First-principles data

We ran HSE06//r2SCAN+rVV10 on F-covered AlN(0001) having three F atoms for each four uppermost Al, at an adsorbed HF coverage of 1.0 nm⁻² (cell area 1.00 nm²) (remark: a rebuilt layer, which a real surface needn't reach; the polar slab has an unscreened field) and found that its valence band maximum of the slab's upper half relative to vacuum is -9.62 eV and its CBM of the slab's upper half vs. vacuum is -3.89 eV.

When initially bare Ge(100), with buckled dimers (p(2×2)), after adsorbing 12.5 I per nm² (1.28 nm² cell) is calculated with r2SCAN+rVV10 (remark: a lower structure may exist; a rebuilt layer, which a real surface needn't reach; this method missed its lab check on level shifts), the valence band maximum of the slab's upper half relative to vacuum is -5.78 eV and the CBM of the slab's upper half vs. vacuum is -5.18 eV.

When initially bare α-Al2O3(1-102) with 0.8 × 10¹⁴ O atoms/cm² each replaced by 2 Br (cell area 1.22 nm²) is calculated with r2SCAN+rVV10, the valence band maximum of the slab's upper half relative to vacuum is -6.58 eV and the CBM of the slab's upper half vs. vacuum is -2.39 eV.

When a rearranged form of hydroxylated tetragonal SrTiO3(001), SrO-ended, with OH that bridge two Sr and lattice OH, after replacing 0.8 OH per nm² by Br (1.21 nm² cell) is calculated with HSE06//r2SCAN+rVV10, the valence band maximum of the slab's upper half relative to vacuum is -6.50 eV and the CBM of the slab's upper half vs. vacuum is -2.81 eV.